- Sc3Mg4Al in P4mm: r2SCAN meta-GGA (remark: the magnetic order is undecided) net magnetic moment μ 0.10 μ_B/atom